r2SCAN+rVV10 gives CdCN3H6I3 (Cc, #9) a CBM effective mass of 0.42 mₑ.

r2SCAN+rVV10 gives C15H19NO4S (P2_1, #4) a CBM effective mass of 10.00 mₑ.

r2SCAN+rVV10 predicts that C5H3N3 (P212121) has a CBM effective mass of 5.60 mₑ.

r2SCAN+U gives CaNiCoO(PO4)2 (Pm) a CBM effective mass of 4.10 mₑ.

r2SCAN+rVV10 gives PuRaBr6 (R-3, #148) a CBM effective mass of 14.00 mₑ.

r²SCAN predicts that TaLiO3 (Cmcm, #63) has a CBM effective mass of 0.57 mₑ.

r²SCAN predicts that Ba2CeTa2N6 (I4/mmm) has a CBM effective mass of 2.60 mₑ.

r2SCAN+rVV10 predicts that SnCuLa3Se7 (P6_3, #173) has a CBM effective mass of 0.78 mₑ.

r2SCAN+U+rVV10 predicts that WLiKBr6 (P-31c, #163) has a CBM effective mass of 2.10 mₑ.

r2SCAN+rVV10 predicts that AuLa3SiSe7 (P6_3, #173) has a CBM effective mass of 0.91 mₑ.

r2SCAN+rVV10 predicts that Cs2Ni3Te4 (Fmmm) has a CBM effective mass of 0.91 mₑ.

r2SCAN+rVV10 predicts that TiKCsS3 (C2/c, #15) has a CBM effective mass of 5.20 mₑ.

r²SCAN predicts that GaBiO3 (Cm, #8) has a CBM effective mass of 0.40 mₑ.

r2SCAN+rVV10 predicts that RbFrBr2 (R-3m, #166) has a CBM effective mass of 0.36 mₑ.

r²SCAN predicts that CoMnCr4S8 (F-43m) has a CBM effective mass of 1.40 mₑ.

r²SCAN gives Ag2GeF6 (P2_1/c, #14) a CBM effective mass of 0.50 mₑ.

r2SCAN+rVV10 gives PtLaCl (R-3m, #166) a CBM effective mass of 3.90 mₑ.

r2SCAN+rVV10 gives NpCsGe2Br8 (R-3, #148) a CBM effective mass of 5.60 mₑ.

r2SCAN+rVV10 predicts that ZrAg2BaS4 (I222, #23) has a CBM effective mass of 0.79 mₑ.

r2SCAN+rVV10 predicts that RbCs2I3 (P-3m1, #164) has a CBM effective mass of 0.35 mₑ.

r2SCAN+rVV10 gives ordered Ba0.75Ca0.25Te (Cmmm, #65) a CBM effective mass of 0.41 mₑ.

r2SCAN+U predicts that InCoO3 (Pnma, #62) has a CBM effective mass of 1.40 mₑ.

r²SCAN gives NaF2 (Immm, #71) a CBM effective mass of 3.10 mₑ.

r2SCAN+U+rVV10 gives VLi2KCl6 (R-3, #148) a CBM effective mass of 12.00 mₑ.